Simulation summary

Calculations on normal spinel ZnFe2O4 with spin-polarised G₀W₀@HSE06 yield a margin from the conduction edge up to the lowest empty d level by G0W0 from HSE06 of 0.00 eV.
Calculations on La2PtGe3 in P-3m1, trigonal with r²SCAN yield a shear modulus of 56 GPa and a Young's modulus of 139 GPa.
Calculations on Mg2VO4 in I41/amd, tetragonal with r²SCANh (remark: the magnetic order is undecided) yield a largest atomic moment of 0.76 μB, a magnetisation of 0.16 T and a lead of parallel spins over the best other order of 0.0 meV per magnetic atom.
With r²SCAN, we obtain for Y2GaSn (20-1) in P21/m, monoclinic a work function of 3.35 eV.
With HSE, we obtain for CdHfO3 in Pnma a calculated least direct gap of 4.06 eV.
Calculations on Ti4CO5 (401) in C2/m, monoclinic with r²SCAN yield a surface energy of 1.10 J/m².
With r²SCAN+U, we obtain for Ca4MnO5 in I4/m, tetragonal a formation energy of -3.01 eV per atom.
With HSE, we obtain for Sr5Br8Cl2 in P4/n, tetragonal a calculated band gap of 5.70 eV.
Calculations on Cs3Ag3Sb2 in R-3m, rhombohedral with r²SCAN+rVV10 yield a formation energy of -0.42 eV per atom.
With the RPA on the bulk modulus (on r²SCAN's orbitals), we obtain for half-Heusler LiInGe in F-43m, cubic a bulk modulus by the RPA of 53.4 GPa.
With r²SCAN+rVV10, we obtain for SbTeBr in Pnma, orthorhombic a formation energy of -0.38 eV per atom.
Calculations on Li4Ca(BO3)2 in Pnnm, orthorhombic with r²SCAN yield a density of 2.40 g/cm³, an energy above competing phases of -5 meV/atom and a cohesive energy of 5.54 eV/atom.
With r²SCAN, we obtain for PmCu in Cmcm a shear modulus of 13.8 GPa and a Young's modulus of 39 GPa.
With HSE, we obtain for LiNO3 in R-3c a calculated least direct gap of 5.58 eV.
Calculations on Ca2As3 (10-1) in P2/c, monoclinic with r²SCAN yield a surface energy of 0.57 J/m².
Calculations on HfZr5N6 in P63/mcm, hexagonal with r²SCAN yield a density of 8.28 g/cm³, an energy above competing phases of 0 meV/atom, a cohesive energy of 7.25 eV/atom and a states at Fermi level of 0.08 per eV per atom.
With r²SCAN+rVV10, we obtain for CaSbO2I in Cmcm, orthorhombic a calculated band gap of 3.03 eV.
With r²SCAN, we obtain for NaCl-type ThN a formation energy of -1.73 eV per atom. When ThN (Fm-3m) is measured, the formation enthalpy is -90.6 kcal/mol (298 K, derived using literature Th3N4 formation enthalpy and assumed heat capacity change, N2 equilibrium pressure).
Calculations on Ti2NbC in C2/m with r²SCAN yield a shear modulus of 57 GPa and a Young's modulus of 152 GPa.
With r²SCAN, we obtain for AgCuZnGeTe4 (112) in I-4, tetragonal (remark: may be polar) a surface energy of 0.40 J/m².
Calculations on Cd2ZnTe3 (101) in Cc, monoclinic with r²SCAN+rVV10 yield a surface energy of 0.39 J/m².
Calculations on P2O3F4 (010) in Pcca, orthorhombic with r²SCAN+rVV10 yield a surface energy of 0.09 J/m².
With G0W0 with the Bethe-Salpeter equation (from r²SCAN), we obtain for C7H2N2S2F3 in P-1, triclinic a calculated optical gap by G0W0 and the Bethe-Salpeter equation of 1.99 eV, an energy of the lowest direct exciton by G0W0 and the Bethe-Salpeter equation of 2.01 eV, a calculated binding energy of the exciton that the optical gap counts of 1.00 eV and a binding energy of the lowest singlet exciton on G0W0's levels of 1.00 eV.
Calculations on Lu3MgCo2 in P4/mmm with r²SCAN yield a net magnetic moment of 0.20 μB per atom.